Computed values

Compound & Symmetry & System & Functional & Remark & Result & experiment \\
\hline
zinc-blende AlP & F-43m & +1.6% equibiaxial strain in (001) & PBEsol+D3(BJ) & - & lowest ω_opt(Γ) (< 0 if imaginary) 434.7 cm^-1 & - \\
Sn4SiGe3 & Pm & - & SCAN & doubtful: it includes the strain energy of another functional's geometry & heat of formation 0.13 eV per atom & - \\
TiTa2WAl8 & Imm2 & - & PET-OMAD-S (machine-learned potential) & - & volume per atom 15.5 Å^3/atom & - \\
InCrF5 & Immm & - & MACE-MPA-0 (machine-learned potential) & without LO-TO splitting & highest-frequency Γ mode without LO–TO splitting 615 cm^-1 & - \\
NbNaN2 & R-3m & +1% equibiaxial strain in (0001) & PBEsol & - & electron effective mass 0.64 m_e & - \\
TaVNb2S8 & - & sheet, -1.2% biaxial strain in its plane & WC & doubtful & electron spin polarization in an energy window around E_F 24.29 % & - \\
Rh2CoO4 & Fd-3m & at a pressure of 2 GPa & PW91 & - & net magnetic moment μ 0.43 Bohr magnetons per atom & - \\
CoFe & C2/m & +4.5% uniaxial strain along [010] & WC & - & near-Fermi-level density of states (DOS, window half-width ≈ 0.2 eV) 0.908 states/eV per atom; electron spin polarization in an energy window around E_F -66.09 %; maximum local spin moment 2.633 μB & unstrained CoFe (Pm-3m): ordered moment 2.9 μB (for Fe, ordered alloy, neutron diffraction and magnetometer) \\